rev-vdW-DF2 predicts that the band of the Si-O stretch of OH bonded to Hf and Si (mixed with the motion of the slab's own bonds; one mode per cell) at the reacting site after the step Hf-O-H* + SiH3(NiPr2) → Hf-O-SiH3* + HNiPr2 (earlier: HfCl4 binds at O-H and loses Cl as HCl, then H2O replaces the grafted group's Cl with OH, releasing HCl (three times)) on α-cristobalite SiO₂(101) slab bearing 4.9 single silanols (≡Si-OH) per square nanometer of surface (simulation cell of 1.6 nm²) (remark: not checked against measurements; the product may have lower forms) has an infrared intensity (per cell, field normal to the surface) of 83 km/mol. GGA-PBEsol predicts that the band of the Si-H stretch of SiH3 bonded to Ge (one mode per cell) at the reacting site before the step SiH3* → SiH* + H2(g) (at two bonded surface atoms (Ge-SiH3 and Ge-H)) on otherwise H-terminated Si(110) (simulation cell of 1.3 nm²) (remark: not checked against measurements; rough, from few k-points) has an infrared intensity (per cell, summed over both in-plane directions) of 170 km/mol. GGA-PBEsol predicts that the band of the bend of SiH bonded to three Ge (mixed with the bend of SiH bonded to two Ge and Si; 2 modes per cell) at the reacting site before the step Si-H* + Hf(NMe2)4 → Si-Hf(NMe2)3* + HNMe2 on H:Si₀.₅Ge₀.₅(100)-2×1 with both atoms of every dimer singly H-terminated (simulation cell of 1.2 nm²) (remark: not checked against measurements; one random arrangement of the alloy) has an infrared intensity (per cell, field normal to the surface) of 0.0 km/mol. GGA-PBEsol gives the band of the Al-O stretch of OH bonded to two Al (one mode per cell) at the reacting site after the step O-H* + MoF6 → O-MoF5* + HF on hydroxylated α-Al₂O₃(0001) surface with 15.3 bridging OH groups per nm² (simulation cell of 1.4 nm²) (remark: not checked against measurements; the product may have lower forms; less sure, as it couples to atoms that were held; rough, from few k-points) an infrared intensity (per cell, summed over both in-plane directions) of 160 km/mol. rev-vdW-DF2 predicts that the band of the antisymmetric deformation of CH3 bonded to Si (6 modes per cell) at the reacting site after the step O-H* + SiMe3(NMe2) → O-SiMe3* + HNMe2 on hydroxylated monoclinic HfO2(-111), with 2.3 terminal OH and 2.3 bridging OH per nm² (1.3 nm² cell) (remark: not checked against measurements; the product may have lower forms) has an infrared intensity (per cell, field normal to the surface) of 8.8 km/mol. r2SCAN+rVV10 predicts that the band of the bend of NH bonded to Al and Hf (mixed with the symmetric N-C stretch of CH3 bonded to N; the higher in wavenumber of 2 such; one mode per cell) at the reacting site after the step N-H* + Hf(NMe2)4 → N-Hf(NMe2)3* + HNMe2 on AlN(101̄0) slab with a single H adsorbed on every top-layer N and a single NH₂ on every top-layer Al (simulation cell of 0.9 nm²) (remark: not checked against measurements; noisy force constants; the product may have lower forms) has an infrared intensity (per cell, field normal to the surface) of 69 km/mol. GGA-PBEsol predicts that the band of the bend of NH bonded to two Si (one mode per cell) at the reacting site after the step N-H* + SiMe3Cl → N-SiMe3* + HCl on β-Si₃N₄(0001) covered with NH₂ (6.0 nm⁻²) and NH (6.0 nm⁻²) (simulation cell of 1.5 nm²) (remark: not checked against measurements; the product may have lower forms; rough, from few k-points) has an infrared intensity (per cell, summed over both in-plane directions) of 46 km/mol. GGA-PBEsol predicts that the band of the bend of GeH bonded to three Ge (6 modes per cell) at the reacting site before the step Ge-H* + MoO2Cl2 → Ge-MoO2Cl* + HCl on hydrogen-terminated germanium (100)-(2×1) with one hydrogen atom at each end of every dimer (simulation cell of 1.3 nm²) (remark: not checked against measurements; rough, from few k-points) has an infrared intensity (per cell, summed over both in-plane directions) of 3300 km/mol.